Simulation summary

DFT-r2SCAN run on Y3CSb (Pm-3m, cubic) finished: net moment = 0.0 μB/atom
vdW-DF-cx run on MoRuGe (F-43m, cubic) finished: net moment = 0.0 μB/atom
r²SCAN+rVV10 run on 321 MAX phase Nb3CAs2 finished: net moment = 0.0 μB/atom
r²SCAN+rVV10 run on KBi (P4/mmm, tetragonal) finished: net moment = 0.0 μB/atom
DFT-r2SCAN run on ScTiRhPd (F-43m) finished: net moment = 0.0 μB/atom
r²SCAN+rVV10 run on CdSnF4 (Aem2, orthorhombic) finished: net moment = 0.0 μB/atom
r²SCAN+rVV10 run on AgI3 (R-3m, rhombohedral) finished: net moment = 0.0 μB/atom
r²SCAN+rVV10 run on Li2SrSnS4 (I-42m, tetragonal) finished: net moment = 0.0 μB/atom
DFT-HSE06 run on Ra2SrF6 (P-3m1) finished: net moment = 0.0 μB/atom
DFT-r2SCAN run on RbKGe2I6 (P1) finished: net moment = 0.0 μB/atom
DFT-r2SCAN run on LiMgCuBe3 (R3m, rhombohedral) finished: net moment = 0.0 μB/atom
r²SCAN+rVV10 run on CsHgScI6 (I-4) finished: net moment = 0.0 μB/atom